Simulation summary

When Hf migration along the Σ5 (210)[001] symmetric tilt grain boundary in fcc Ir is calculated with RPBE (remark: the same calculation in r2SCAN missed its lab check), the migration barrier of the Hf_Ir–V_Ir complex in the [001] direction is 2.26 eV, the migration barrier of the Hf_Ir–V_Ir complex in the [1-20] direction is 2.86 eV and the diffusion barrier of the Hf interstitial or interstitialcy along [001] is 2.45 eV.